Compound  Space group  Functional  Mean distance from the Rh site to its 6 nearest neighbours [Å]
Rh₂Cd₂RbKCl₁₂  C2, monoclinic  DFT-r2SCAN  2.353